Simulation summary

Within G0W0 with the Wannier-Mott model (from r2SCAN), orthorhombic BaMgAsH (Pmn2₁) is found to have an energy of the lowest direct exciton by G0W0 and the Bethe-Salpeter equation of 2.95 eV.